Computed values

[r2SCAN+rVV10] In2VTe4 (space group P-3m1) (remark: the magnetic order is undecided): magnetic moment = 0.00 μB/atom
[r2SCAN+U] Mn2FeO3 (space group I-4m2): shear modulus = 25 GPa, Young's modulus = 70 GPa
[r²SCAN] CaPt3Si (space group P4mm): resistivity at 300 K = 8.0 μΩ cm
[r2SCAN+U] Fe3Ge2O8 (space group Cmce): bulk modulus = 160 GPa
[isotropic Eliashberg theory in r2SCAN] ScW2C3 (space group P63/mmc): superconducting temperature by isotropic Eliashberg theory = 6.4 K
[r2SCAN+rVV10] Zn2GeTe4 (space group I-4): volume = 29.6 Å³/atom
[r2SCAN0] Ba2Hg(BO3)2 (space group C2/m): theoretical least direct gap = 5.45 eV, density = 4.70 g/cm³
[Boltzmann equation in r2SCAN+rVV10] MgCdSb4 (space group F222), temperature: 300: mean lattice thermal conductivity at 300 K by the Boltzmann equation in r2SCAN = 2.33 W/(m K), lattice thermal conductivity in its worst direction at 300 K by the Boltzmann equation in r2SCAN = 1.66 W/(m K), ratio of the best direction's lattice thermal conductivity to the worst's at 300 K by the Boltzmann equation in r2SCAN = 1.76, mean width of the phonons, as a share of their frequency, at 300 K by the Boltzmann equation in r2SCAN = 1.55 %, share of the lattice thermal conductivity that is tunnelling between modes at 300 K by the Boltzmann equation in r2SCAN = 2.34 %
[r2SCAN, with independent particles] Bi3Pt3O11 (space group Pn-3): film's extinction coefficient k at 248 nm = 1.62, film's refractive index n at 248 nm = 3.19
[r2SCANh] Ge2Nb4O11S (space group Pc): volume = 13.4 Å³/atom
[r²SCAN] (230)-oriented LiGaGe2N4 surface (space group Pc) (remark: may be polar): surface energy = 2.01 J/m2
[r2SCAN+rVV10] LiBiTe2 (space group Fdd2): theoretical band gap = 0.71 eV